{"compound": "amorphous oxide with a metal composition of In:Ga:Zn = 3:2:1", "system": "O atom (bonded to 2 In and 1 Ga; 3.47 Å from the defect) at an O vacancy (charge 0; the missing O was bonded to 1 In, 1 Ga and 2 Zn; nearest metals Ga at 1.7 Å, Zn at 2.0 Å, In at 2.4 Å, Zn at 2.5 Å and Ga at 3.2 Å)", "method": "DFT (r2SCAN)", "remark": "such values missed their lab check; a learned potential made the glass", "electric quadrupole coupling constant C_Q of the O-17 nucleus [MHz]": 3.56, "quadrupolar asymmetry": 0.50}
{"compound": "amorphous oxide with a metal composition of In:Ga:Zn = 2:1:3", "system": "O atom (bonded to 2 In and 1 Zn; 3.99 Å from the defect) at an O vacancy (charge 0; the missing O was bonded to 3 In; nearest metals In at 1.9 Å, In at 2.0 Å, In at 2.6 Å, Ga at 2.7 Å and Ga at 3.2 Å)", "method": "DFT (r2SCAN)", "remark": "such values missed their lab check; a learned potential made the glass", "electric quadrupole coupling constant C_Q of the O-17 nucleus [MHz]": 4.71, "quadrupolar asymmetry": 0.85}
{"compound": "indium gallium oxide (amorphous, 2 In per 1 Ga)", "system": "O atom (bonded to 3 In and 1 Ga; 2.80 Å from the defect) at an O vacancy holding two H (charge +2; as one H on metal and a hydroxyl; the missing O was bonded to 2 In and 1 Ga; nearest metals Ga at 1.9 Å, In at 2.2 Å, In at 2.2 Å, In at 3.4 Å and In at 3.7 Å)", "method": "HSE06 on r2SCAN geometries", "remark": "such values missed their lab check; a learned potential made the glass", "electric quadrupole coupling constant C_Q of the O-17 nucleus [MHz]": -2.91}
{"compound": "amorphous oxide with a metal composition of In:Ga:Zn = 2:3:1", "system": "O atom (bonded to 2 Ga and 1 Zn at 1.84 to 2.03 Å), quenched, defect-free, sample ID 5", "method": "DFT (r2SCAN)", "remark": "such values missed their lab check; a learned potential made the glass", "electric quadrupole coupling constant C_Q of the O-17 nucleus [MHz]": 6.35, "quadrupolar asymmetry": 0.26}
{"compound": "indium zinc oxide (amorphous, 2 In per 1 Zn)", "system": "O atom (bonded to 2 In and 2 Zn at 1.97 to 2.35 Å), quenched, defect-free, sample ID 5", "method": "DFT (r2SCAN)", "remark": "such values missed their lab check; a learned potential made the glass", "electric quadrupole coupling constant C_Q of the O-17 nucleus [MHz]": 4.28, "quadrupolar asymmetry": 0.60}
{"compound": "gallium zinc oxide (amorphous, 2 Ga per 1 Zn)", "system": "O atom (bonded to 3 Ga; 2.83 Å from the defect) at interstitial H (charge +1; as a hydroxyl; nearest metals Ga at 2.4 Å, Zn at 2.4 Å, Ga at 2.6 Å, Ga at 3.1 Å and Ga at 3.3 Å)", "method": "HSE06 on r2SCAN geometries", "remark": "such values missed their lab check; a learned potential made the glass", "electric quadrupole coupling constant C_Q of the O-17 nucleus [MHz]": 6.00}
{"compound": "indium gallium oxide (amorphous, 1 In per 5 Ga)", "system": "O atom (bonded to 1 In and 2 Ga; 2.77 Å from the defect) at interstitial H (charge -1; as H on metal; nearest metals Ga at 1.5 Å, Ga at 2.2 Å, Ga at 2.6 Å, Ga at 3.2 Å and Ga at 3.3 Å)", "method": "HSE06 on r2SCAN geometries", "remark": "such values missed their lab check; a learned potential made the glass; usually not the lowest form at this charge", "electric quadrupole coupling constant C_Q of the O-17 nucleus [MHz]": 4.90}
{"compound": "indium zinc oxide (amorphous, 1 In per 2 Zn)", "system": "O atom (bonded to 1 In and 2 Zn; 3.42 Å from the defect) at an O vacancy holding two H (charge 0; as two H on metals; the missing O was bonded to 2 In and 2 Zn; nearest metals In at 2.1 Å, Zn at 2.2 Å, Zn at 2.4 Å, In at 2.8 Å and Zn at 3.0 Å)", "method": "LAK on r2SCAN geometries", "remark": "such values missed their lab check; a learned potential made the glass; includes a lasting rearrangement of the glass", "electric quadrupole coupling constant C_Q of the O-17 nucleus [MHz]": 4.48}